Calculated properties

MnPd3Ni4 (space group Immm, #71)
functional: MACE-MPA-0 (machine-learned potential)
remark: without LO-TO splitting
highest phonon wavenumber at q = 0 (without LO–TO splitting): 231 cm^-1

BaCr2O5 (space group Pmmn, #59)
functional: PBEsol
remark: without LO-TO splitting
highest phonon wavenumber at q = 0 (without LO–TO splitting): 878 cm^-1

IrCo3Ni2 (space group Amm2, #38)
functional: SevenNet-0 (machine-learned potential)
remark: without LO-TO splitting
highest phonon wavenumber at q = 0 (without LO–TO splitting): 275 cm^-1

lead metatantalate (space group P4/mmm, #123)
functional: MACE-MPA-0 (machine-learned potential)
remark: without LO-TO splitting
highest phonon wavenumber at q = 0 (without LO–TO splitting): 857 cm^-1

SnGe3C (space group Imm2, #44)
functional: MACE-MPA-0 (machine-learned potential)
remark: without LO-TO splitting
highest phonon wavenumber at q = 0 (without LO–TO splitting): 505 cm^-1

La2Pt3ZnSb4 (space group P-4m2, #115)
functional: MACE-MPA-0 (machine-learned potential)
remark: without LO-TO splitting
highest phonon wavenumber at q = 0 (without LO–TO splitting): 185 cm^-1

Fe2CoB2 (space group P4/mbm, #127)
functional: r²SCAN
remark: doubtful; without LO-TO splitting
highest phonon wavenumber at q = 0 (without LO–TO splitting): 744 cm^-1

C4H4N8 (space group P21/c, #14), at 4 GPa
functional: rVV10
remark: without LO-TO splitting
highest phonon wavenumber at q = 0 (without LO–TO splitting): 3242 cm^-1

Ti5Ga (space group Cmmm, #65)
functional: MACE-MPA-0 (machine-learned potential)
remark: without LO-TO splitting
highest phonon wavenumber at q = 0 (without LO–TO splitting): 198 cm^-1

Ti2RuC (space group P63/mmc, #194)
functional: PBEsol
remark: without LO-TO splitting
highest phonon wavenumber at q = 0 (without LO–TO splitting): 620 cm^-1

Sc3Co4Cu (space group R-3m, #166)
functional: SevenNet-0 (machine-learned potential)
remark: without LO-TO splitting
highest phonon wavenumber at q = 0 (without LO–TO splitting): 289 cm^-1

Ta5Cr4Mo (space group P4/mmm, #123)
functional: PBEsol
remark: without LO-TO splitting
highest phonon wavenumber at q = 0 (without LO–TO splitting): 289 cm^-1

C3H12GaN (space group R3m, #160), at 8 GPa
functional: PET-MAD-S 1.6+D3(BJ) (machine-learned potential)
remark: without LO-TO splitting
highest phonon wavenumber at q = 0 (without LO–TO splitting): 3145 cm^-1

Co2NiAl3 (space group P3m1)
functional: SevenNet-0 (machine-learned potential)
remark: without LO-TO splitting
highest phonon wavenumber at q = 0 (without LO–TO splitting): 342 cm^-1

In4PSb3 (space group I-42m, #121)
functional: PET-OMAD-S (machine-learned potential)
remark: without LO-TO splitting
highest phonon wavenumber at q = 0 (without LO–TO splitting): 294 cm^-1

RhAl3 (space group P63/mmc, #194)
functional: PBEsol
remark: without LO-TO splitting
highest phonon wavenumber at q = 0 (without LO–TO splitting): 389 cm^-1